Simulation summary

When BeO (P63mc) is measured, the bulk modulus is 214 GPa (ultrasonics).
Task: estimate the r2SCAN result for BeO (space group P6₃/m, hexagonal).
Answer: bulk modulus 178 GPa